{"compound": "reaction Ru(chd)(CO)3* → Ru(cyclo[CH2CHCHCHCHCH])(CO)3* + H* on Al-terminated RuAl(100) precovered with 4.3 C2H5 per nm²", "system": "1.61 nm² cell, chd: 1,3-cyclohexadiene", "method": "RPBE//rev-vdW-DF2", "remark": "the barrier may be too high, as the path starts above the reactants' lowest state; no saddle was found on the path; it binds differently on the clean surface", "coverage-induced shift of the proposed path's energy maximum (vs. clean surface, gas-phase reference) [eV]": 3.37}
{"compound": "Pt_4/TiO2(110) (rutile, clean surface)", "system": "unreacted with the surface", "method": "rev-vdW-DF2", "remark": "the same calculation in r2SCAN+rVV10 missed its lab check; depends on the slab's thickness", "heaped or upright minus flat-lying energy difference [eV]": 0.08}
{"compound": "amorphous indium-zinc oxide (5:1 In:Zn)", "system": "O atom (bonded to 2 In and 1 Zn; 3.18 Å from the defect) at an O vacancy (charge +2; the missing O was bonded to 3 In; nearest metals In at 2.3 Å, In at 2.5 Å, In at 3.2 Å, In at 3.6 Å and In at 3.7 Å)", "method": "LAK on r²SCAN geometries", "remark": "such values missed their lab check; a learned potential made the glass; includes a lasting rearrangement of the glass", "¹⁷O quadrupole coupling constant (C_Q) [MHz]": 3.20}
{"compound": "monoclinic zirconium(IV) oxide", "system": "point defect N_i, net spin 0 μB at charge +3 and 1 μB at charge +2", "method": "HISS", "remark": "such values missed their lab check", "free-to-bound emission linewidth at 0 K (electron capture in charge state +3) [eV]": 0.68}
{"compound": "Ni2Al3", "space_group": "P-3m1", "system": "Ti on Al's site, the lowest of the inequivalent sites, rich limits set by the pure elements or spontaneous vacancies, ignoring other compounds", "method": "optB86b-vdW on r²SCAN geometries", "remark": "not checked against measurements", "solution energy of Ti under Ni-rich conditions, relative to bulk Ti [eV]": -0.34, "solution energy of Ti under Al-rich conditions, relative to bulk Ti [eV]": 0.69}
{"compound": "O3 adsorbed on a fluorinated MgO(111) surface with 13.1 F per nm² in bridging sites", "system": "coverage 1.09 per nm², intact", "method": "r²SCAN+rVV10", "shortest nonbonded distance from O of the adsorbed species to Mg of the substrate surface [Å]": 3.55, "maximum change in O–O bond length upon adsorption [Å]": 0.001}
{"compound": "4H-carborundum", "system": "point defect W_C, 4H polytype, hexagonal (h) C site, charge +3, 1 unpaired electron, W relaxed off the site, like an interstitial beside a vacancy, no free-carrier scattering, 1e20 defects/cm³, 300 K, relaxation-time approximation", "method": "r²SCAN + T-matrix and Boltzmann transport", "remark": "this method missed its lab check on dopants that give free carriers; the defect's scattering is probably a little low; leaves out scattering by the defect's spin or reorientation", "phonon frequency f_50 at 50% of the accumulated κph [THz]": 2.1, "phonon mean free path Λ corresponding to a normalized cumulative thermal conductivity of 50% [nm]": 700}
{"compound": "rutile GeO2", "space_group": "P42/mnm", "system": "Ni on Ge's site, charge -2, spin 1, about D2h symmetry, nucleus: Ge with 6 O at 1.81 to 1.93 Å, 2.84 Å from the atom with the most spin, mean of 2 alike", "method": "DFT-HSE06", "remark": "the isotropic part lacks core polarization", "⁷³Ge hyperfine principal value A1 (ordered by increasing magnitude) [MHz]": 2.15, "⁷³Ge A-tensor principal component (second largest in magnitude) [MHz]": 2.31, "germanium-73 hyperfine interaction along the principal axis of strongest coupling [MHz]": 2.47}
{"compound": "Y2Si2O7 in the amorphous state", "system": "one N2 molecule, at one cell's bottleneck, in a ring of 2 Y, 3 Si and 5 O atoms, centred 1.71 Å from the nearest atom of the undisturbed glass, closest contact N to O 2.18 Å, at the transition state", "method": "r²SCAN+rVV10", "remark": "a learned potential made the glass", "q_Bader(molecule) [e]": -0.13, "molecular bond length [Å]": 1.111, "maximum displacement d_max of any glass atom [Å]": 0.69, "strain energy stored in the glass [eV]": 1.55}
{"compound": "Hf0.5Zr0.5O2 + 6.25 at.% Mg + 12.5 at.% Ta (cation basis), orthorhombic Pbca, antipolar", "system": "stress-free, one quasi-random Hf13Zr13Ta4Mg2O64 cell", "method": "r²SCAN+rVV10", "remark": "not checked against measurements", "ΔE vs. Pca2_1 [meV per formula unit]": -11.4}
{"compound": "wurtzite-type GaN substituted with calcium on 18.8% of the cation sites and compensating nitrogen vacancies on 6.25% of the nitrogen sites", "system": "stress-free, one quasi-random Ga39Ca9N45 cell", "method": "DFT-PBEsol", "remark": "not checked against measurements; the gap is narrow, which makes responses unsure", "kt^2 [%]": 4.3}
{"compound": "AbA-BcB-AbA-BcB-AbA-BcB-stacked 6-layer MoS2", "system": "sites lettered from the bottom, anions in capitals", "method": "rev-vdW-DF2", "remark": "not checked against measurements; this method probably binds layers somewhat too strongly", "interlayer binding energy Eb per interface [meV/Å²]": 22.66}